First-principles data

r²SCAN ΔSCF on r²SCAN+rVV10 geometries gives a surface Zr atom (bonded to 6 O, and to F of the adsorbate; 1.1 Å below the adsorbate-free surface's top heavy atom; one of 2 alike) beside intact adsorbed hexafluorobutadiene on clean m-ZrO2(-111) (θ = 0.75 nm⁻²) (remark: its lab check passed, but had no case like this; at best metastable, as a reacted form is lower; less sure for a transition metal in a compound) a ΔBE(Zr 3d5/2) vs. the substrate peak of 0.14 eV, an initial-state Zr 3d5/2 chemical shift referenced to the substrate signal of 0.11 eV and a Zr 3d5/2 XPS shift due to final-state effects, measured from the substrate's own peak of 0.03 eV.